DFT results

When ordered Sn₀.₂Si₀.₈C (I-4m2) is calculated with MACE-MPA-0 (machine-learned potential) (remark: without LO-TO splitting), the top optical phonon is 815 cm⁻¹.